First-principles data

1. SrZnGeSe4 (I222): r2SCAN magnetic moment 0.00 μB per atom